Computed values

SCAN predicts that Ga2ScAlO6 in C2/m has a computed energy band gap of 2.41 eV. HSE06 predicts that IrPtNi2Al4 in R-3m has a computed energy band gap of 0.00 eV.